## O₂ on Rh(211) with 2.8 preadsorbed CH₂CHCH₂ per nm², 1.07 nm² of surface per periodic cell
rev-vdW-DF2 results
closest O(ads)–Rh(surf) contact: 1.94 Å
O–O bond length in the adsorbate: 1.39 Å

## amorphous Si3N4 with 4.3 NH2 and 4.3 NH per nm², etch step (*N)3SiF + HF(g) + HF(g) → (*N)2SiF2 + *NH + HF(g) (HF breaking the Si-N back bond, with a second HF as the proton's relay), at the Si that starts bonded to F at 1.60, N at 1.73, N at 1.76 and N at 1.78 Å, whose 1.78 Å bond breaks, 1.16 nm² cell
rev-vdW-DF2//r2SCAN+rVV10 results
remark: not checked against measurements; its edge-sharing tetrahedra may be unusually reactive; one patch of a glass that a learned potential made; one site of one small amorphous model; the surface is metastable, as it has a lower form
ΔE (separated reactants → separated products): -1.83 eV
reaction energy from separated reactants to adsorbed products: -2.26 eV
desorption energy of the gas-phase product: 0.42 eV

## a-Ga-Zn-O (cation ratio Ga:Zn = 1:1), O atom (bonded to 1 Ga and 3 Zn at 1.84 to 2.24 Å), defect-free, melt-quenched sample 4
HSE06 on r2SCAN geometries results
remark: such values missed their lab check; a learned potential made the glass; the sign means little, as η is near 1
C_Q (e²qQ/h) of ¹⁷O: 3.32 MHz

## gaseous BEt, name: ethylboron
binary-encounter-Bethe (BEB) theory on G0W0 levels//ωB97X-D3(BJ) results
remark: not checked against measurements
70 eV total electron ionisation (EI) cross-section: 8.15 Å²
100 eV total electron ionisation (EI) cross-section: 7.80 Å²
200 eV total electron ionisation (EI) cross-section: 6.03 Å²
500 eV total electron ionisation (EI) cross-section: 3.46 Å²
1000 eV total electron ionisation (EI) cross-section: 2.08 Å²

## aqueous conversion of [Ni(C6H18N4)(H2O)2]²⁺ (octahedral, triplet, ligand bound by 4 amine N) to [Ni(C6H18N4)]²⁺ (square planar, singlet, ligand bound by 4 amine N), balanced by liquid water; ligand, in any protonation state: triethylenetetramine
r2SCAN-D4/SMD//B3LYP-D4 with no outer waters results
remark: not checked against measurements
standard-state Gibbs free energy change (25 °C): 9.5 kJ mol⁻¹

## short-circuited TaC(111)/wz-ZnO(0001)/TaC(111) heterostructure with each electrode terminated by its C plane, single-domain slab with 8 cation planes, rock-salt-structured TaC strained to match it, abrupt contacts, planes indexed in the direction of the polarization
r2SCAN+rVV10 results
remark: not checked against measurements
layer-averaged cation Bader charge (cation layer 7): 1.27 e
layer-averaged cation Bader charge (cation layer 8): 1.20 e

## a-InGaZnO₄ (cooling rate 270 K/ps), In atom (neighbours O at 2.06, 2.12, 2.15 and 2.16 Å; nearest metal Zn at 2.82 Å; 2.1 Å from the defect) at an O vacancy with one H 3.0 Å away (charge 0; as H on metal; the missing O was bonded to 1 In, 1 Ga and 1 Zn; the metals nearest to the vacant site are Zn at 1.7 Å, In at 2.1 Å, Ga at 2.5 Å, Zn at 3.2 Å and Zn at 3.5 Å)
LAK on r2SCAN geometries results
remark: a learned potential made the glass; this form is never the stable one in HSE06
s-projected atomic spin population (PAW sphere): 0.036 electrons
p-orbital spin population in the atom's PAW sphere: 0.047 electrons
net spin of d character in the atom's projector augmented-wave sphere: 0.021 electrons

## a-In-Ga-O (cation ratio In:Ga = 2:1), In atom (bonded to 5 O and 1 H; to 6 O without the defect; 2.07 Å from the defect) at an O vacancy holding one H (charge -1; as H on metal; the missing O was bonded to 3 In and 1 Ga; nearest metals In at 1.9 Å, Ga at 2.1 Å, In at 2.1 Å, In at 2.6 Å and In at 3.3 Å)
LAK on r2SCAN geometries results
remark: such values missed their lab check, which had only other elements; a learned potential made the glass; the structure isn't a minimum in HSE06; it may ionize in a larger cell; metals trap two of the electrons, and in HSE06 such forms are almost never as stable as charge +1
C_Q (e²qQ/h) of ¹¹⁵In: -202 MHz